## MoP (P-6m2), Bi migration by the vacancy mechanism, on P's site, paired with a vacancy of P
optB86b-vdW on r²SCAN geometries results
remark: not checked against measurements
E_b(solute–vacancy), with E_b > 0 for attraction: 0.17 eV

## TiSi (Pnma, No. 62), Pt diffusing by the vacancy mechanism, substituting for Si, with an Si vacancy partner, cell setting b < c < a
PBEsol on r²SCAN geometries results
remark: not checked against measurements
E_b(solute–vacancy), with E_b > 0 for attraction: 0.28 eV

## Ti (P63/mmc, No. 194), Fe diffusing by the vacancy mechanism, replacing titanium, with a titanium-site vacancy as its partner
optB86b-vdW on r²SCAN geometries results
remark: not checked against measurements
E_b(solute–vacancy), with E_b > 0 for attraction: 0.07 eV

## NbN (P-6m2, No. 187), Ag diffusing by the vacancy mechanism, replacing nitrogen, with a nitrogen-site vacancy as its partner
PBEsol on r²SCAN geometries results
remark: not checked against measurements; the host rearranges differently round the pair and the lone vacancy
E_b(solute–vacancy), with E_b > 0 for attraction: 0.81 eV

## NbSi2 (P6222, No. 180), Hf diffusing by the vacancy mechanism, replacing niobium, with a niobium-site vacancy as its partner
DFT (r2SCAN) results
remark: not checked against measurements
E_b(solute–vacancy), with E_b > 0 for attraction: 0.13 eV

## TiB2 (P6/mmm, No. 191), Ir diffusing by the vacancy mechanism, replacing titanium, with a titanium-site vacancy as its partner
optB86b-vdW on r²SCAN geometries results
remark: not checked against measurements; may not be converged with the cell's size
E_b(solute–vacancy), with E_b > 0 for attraction: 0.87 eV

## TaN (P-6m2, No. 187), Os diffusing by the vacancy mechanism, replacing tantalum, with a tantalum-site vacancy as its partner
RPBE on r²SCAN geometries results
remark: not checked against measurements
E_b(solute–vacancy), with E_b > 0 for attraction: 1.73 eV

## WC (P-6m2, No. 187), Sb diffusing by the vacancy mechanism, replacing carbon, with a carbon-site vacancy as its partner
optB86b-vdW on r²SCAN geometries results
remark: not checked against measurements
E_b(solute–vacancy), with E_b > 0 for attraction: 0.23 eV